Calculated properties

We ran GGA-PBEsol on ordered Cd$_{0.2}$Hg$_{0.2}$Zn$_{0.6}$S in R3m and found that its CBM effective mass is 0.12 m_e. We ran r²SCAN on InGa$_{2}$B$_{2}$P$_{5}$ in R3m (remark: doubtful) and found that its CBM effective mass is 0.32 m_e. We ran r²SCAN on ordered Ba$_{0.5}$Sr$_{0.5}$ScSe$_{3}$ in Cm (remark: doubtful) and found that its CBM effective mass is 0.71 m_e. We ran r2SCAN+rVV10 on Na2LaScTe4 in P2/m (remark: doubtful) and found that its CBM effective mass is 0.60 m_e. We ran r²SCAN on CuK<sub>4</sub>RbO<sub>2</sub>Se in #123 and found that its CBM effective mass is 0.71 m_e. We ran GGA-PBEsol on AlScY<sub>2</sub>S<sub>6</sub> in #146 and found that its CBM effective mass is 1.25 m_e. When LiLa$_{2}$AuO$_{2}$Se$_{2}$ in P$\bar{4}$m2 is calculated with r2SCAN+D3(BJ)-ATM, the CBM effective mass is 0.30 m_e. When SnSi$_{3}$GeO$_{9}$ in C2 is calculated with GGA-PBEsol, the CBM effective mass is 1.79 m_e. We ran MGGAC on CaAsH in P2$_{1}$/m and found that its CBM effective mass is 0.42 m_e. When Sr$_{3}$Ca$_{3}$As$_{4}$P$_{2}$ in P$\bar{6}$2m is calculated with r2SCAN+rVV10, the CBM effective mass is 0.23 m_e. When K$_{6}$B$_{2}$AsP$_{3}$ in P1 is calculated with BEEF-vdW, the CBM effective mass is 0.59 m_e. When Cs$_{2}$KInBr$_{2}$Cl$_{2}$ in P2/m is calculated with HLE16, the CBM effective mass is 1.07 m_e.